ordered Zr0.5Ti0.5Se2 (#10), neutral Zr interstitial, +2.4% biaxial (100) strain, 24-atom supercell, elemental reference states; PET-OMat-S (machine-learned potential) (remark: doubtful: it includes the strain energy of another functional's geometry); formation energy -1.69 eV
ordered In0.5Al0.5N (#160), neutral vacant N site (next to 1 Al), 28-atom cell, μ_i = μ_i(pure element); PET-OMat-S (machine-learned potential); formation energy 1.11 eV
ZnCdMgTe3 (#156), neutral Zn on the Cd site, 24-atom cell, μ_i = μ_i(pure element); r2SCAN+D4; formation energy -0.01 eV
Si2N2O (#36), neutral vacant Si site, 30-atom cell, μ_i = μ_i(pure element); MACE-MPA-0 (machine-learned potential); formation energy 12.15 eV
GaAl2As3 (P3m1), neutral Al vacancy (site 2 of 2), 24-atom cell, from the pure elements; r2SCAN (remark: doubtful); formation energy 4.20 eV
Si2GeN4 (#74), neutral vacant Si site (6-fold site), 28-atom cell, μ_i = μ_i(pure element); PET-OMAD-S (machine-learned potential); formation energy 8.69 eV
MgLi (#38), neutral interstitial H, 32-atom supercell at -1.5% equibiaxial strain parallel to (10-10), Li-rich growth conditions; MACE-MPA-0 (machine-learned potential); formation energy -0.43 eV
Pb3Sn2S4Se (Cm), neutral Sn-on-Pb antisite (site 3 of 3), 30-atom cell, from the pure elements; PBE; formation energy 0.28 eV